{"formula": "PtCoAl4", "sg": "P4/mmm", "xc": "MACE-MPA-0 (machine-learned potential)", "wavenumber of the lowest-lying optical phonon at the Brillouin zone centre (negative if imaginary) [cm⁻¹]": 105.5}
{"formula": "CuPt-ordered GaAlAs2", "sg": "R3m", "xc": "MACE-MPA-0 (machine-learned potential)", "wavenumber of the lowest-lying optical phonon at the Brillouin zone centre (negative if imaginary) [cm⁻¹]": 70.56}
{"formula": "Cu2O", "sg": "Pn-3m", "xc": "DFT (PBE)", "wavenumber of the lowest-lying optical phonon at the Brillouin zone centre (negative if imaginary) [cm⁻¹]": 66.82}
{"formula": "4H-Ge", "sg": "P63/mmc", "case": "+0.75% biaxial strain in the (0001) plane", "xc": "GFN1-xTB (tight binding)", "wavenumber of the lowest-lying optical phonon at the Brillouin zone centre (negative if imaginary) [cm⁻¹]": 41.59}
{"formula": "ScZnAlC2", "sg": "P-4m2", "case": "at 4 GPa", "xc": "MACE-MPA-0 (machine-learned potential)", "wavenumber of the lowest-lying optical phonon at the Brillouin zone centre (negative if imaginary) [cm⁻¹]": 103.5}
{"formula": "NbFeSb half-Heusler", "case": "+6.75% shear strain between [001] and [110]", "xc": "PBEsol+U", "wavenumber of the lowest-lying optical phonon at the Brillouin zone centre (negative if imaginary) [cm⁻¹]": 204.4}
{"formula": "Ir2ZnGa2", "sg": "I4/mmm", "xc": "SevenNet-l3i5 (machine-learned potential)", "wavenumber of the lowest-lying optical phonon at the Brillouin zone centre (negative if imaginary) [cm⁻¹]": 66.42}
{"formula": "InGaZnO4", "sg": "R3m", "xc": "PBEsol+D3(BJ)", "wavenumber of the lowest-lying optical phonon at the Brillouin zone centre (negative if imaginary) [cm⁻¹]": 86.17}
{"formula": "C40 CrSi2", "sg": "P6222", "case": "at 4.5 GPa", "xc": "DFT (PBEsol)", "wavenumber of the lowest-lying optical phonon at the Brillouin zone centre (negative if imaginary) [cm⁻¹]": 207.8}
{"formula": "Mg2STe", "sg": "P3m1", "case": "-2% biaxial strain in the (11-20) plane", "xc": "DFT (PBEsol)", "wavenumber of the lowest-lying optical phonon at the Brillouin zone centre (negative if imaginary) [cm⁻¹]": 57.93}
{"formula": "GeSi7", "sg": "P-4m2", "case": "-2% biaxial strain in the (001) plane", "xc": "DFT (PBE)", "wavenumber of the lowest-lying optical phonon at the Brillouin zone centre (negative if imaginary) [cm⁻¹]": 99.38}
{"formula": "HfNiGe", "sg": "F-43m", "case": "+2% biaxial strain in the (001) plane", "xc": "DFT (PBE)", "wavenumber of the lowest-lying optical phonon at the Brillouin zone centre (negative if imaginary) [cm⁻¹]": 173.8}